Simulation summary

Within r2SCAN meta-GGA, Sc8IrIn2 (Immm) is found to have a Sc–Ir nearest-neighbor distance of 2.59 Å, a Sc–In nearest-neighbor distance of 3.09 Å and a distance between nearest scandium atoms of 3.14 Å.

MgZnPdF6 (P-31c) was studied in r2SCAN meta-GGA, where its Mg–F nearest-neighbor distance equals 1.98 Å, its Zn–F nearest-neighbor distance equals 2.02 Å and its Pd–F nearest-neighbor distance equals 2.20 Å.

Within r2SCAN+U, Li3NiOF3 (P4/mmm) is found to have a Li–F nearest-neighbor distance of 1.96 Å and a Ni–O nearest-neighbor distance of 2.03 Å.

Within r2SCAN meta-GGA, Fe2Ir (Cmcm) is found to have a distance between nearest iron atoms of 2.51 Å and a Fe–Ir nearest-neighbor distance of 2.57 Å.

Within r2SCAN meta-GGA, BaIr2GaGe (I4mm) is found to have an Ir–Ge nearest-neighbor distance of 2.44 Å, an Ir–Ga nearest-neighbor distance of 2.47 Å and a Ba–Ge nearest-neighbor distance of 3.44 Å.

MgMnUO6 (P42nm) was studied in r2SCAN+U, where its Mn–O nearest-neighbor distance equals 1.89 Å, its Mg–O nearest-neighbor distance equals 2.05 Å and its U–O nearest-neighbor distance equals 2.07 Å.

Pt5B2 (C2/c) was studied in r2SCAN meta-GGA, where its Pt–B nearest-neighbor distance equals 2.12 Å.

Cu2As2Se5 (C2/m) was studied in r2SCAN+rVV10, where its As–Se nearest-neighbor distance equals 2.39 Å and its Cu–Se nearest-neighbor distance equals 2.41 Å.